## Te2O3F2 (P-1), at 300 K
r2SCAN+rVV10 results
lattice thermal conductivity: 2.8 W/(m K)
isotopically pure lattice thermal conductivity: 2.8 W/(m K)
lattice thermal conductivity in 100 nm grains: 2.2 W/(m K)
lattice thermal diffusivity: 1.2 mm²/s
isochoric heat capacity: 2.35 MJ/(m³ K)
heat capacity weighted anharmonic linewidth percent of frequency: 2.2

## Bi4GeTe6S (P-3m1)
r2SCAN+rVV10 results
highest phonon frequency: 225 cm-1
highest longitudinal phonon frequency at gamma: 225 cm-1
mean phonon frequency: 91 cm-1
Debye temperature of the mean phonon frequency: 175 K
widest phonon gap: 0 cm-1
zero point energy: 17.0 meV/atom

## Ag2SrGeSe2S2 (C2)
HSE06 results
electronic permittivity: 6.19
refractive index: 2.49
birefringence: 0.243
reflectance below the gap: 0.182
electronic polarisability: 29.3 Å³ per formula unit

## CaGeSiO5 (C2/c), at 300 K
r²SCAN results
frequency below which heat is carried (50%): 79 cm-1
frequency below which heat is carried (90%): 268 cm-1

## SbAsSe3 (P2_1/m)
r2SCAN + SOC results
remark: The undoped crystal's own electrons and holes change the coefficient by 10 μV/K or more up to 10¹⁹ per cm³ at 600 K and up to 10²⁰ at 900 K, and the second set's often at heavier doping and lower temperature too. Those values, of which some even have their sign reversed, hang on the gap, and on giving electrons and holes the same relaxation time. r2SCAN usually makes a gap too narrow. HSE06 gives these bands a gap of 0.54 eV
undoped Seebeck coefficient (third, 300 K): -275 μV/K
undoped Seebeck coefficient (third, 600 K): -56 μV/K
undoped Seebeck coefficient (third, 900 K): -124 μV/K

## RuPSe (P2_1/c)
r²SCAN results
highest polar longitudinal frequency: 411 cm-1

## CdC5ONH5Cl2 (C2/c)
r2SCAN and r2SCAN+rVV10 results
electronic permittivity: 2.98
ionic permittivity: 2.90
refractive index: 1.73
birefringence: 0.226
reflectance below the gap: 0.071
electronic polarisability: 17.8 Å³ per formula unit

## Nd2O2(O2) (C2/m)
HSE06 results
electronic permittivity: 3.80
refractive index: 1.95
birefringence: 0.075
reflectance below the gap: 0.104
electronic polarisability: 10.1 Å³ per formula unit